DFT results

Compound  System  Method  Remark  Initial-state energy relative to an isolated neutral dangling bond, gas-phase H2 and a hole at the valence-band maximum of GaAs [eV]
dangling bond of As3≡Ga• type near the GaAs(110)/HfO2 interface  1.0 Å into the GaAs from interface 2, the lower (110) face of GaAs against HfO2, total charge +1, reaction: Ga-H + H on an anion → bare Ga + H2  HSE06  one path at one site in one model; the reactants have a lower arrangement; not checked against measurements  -0.50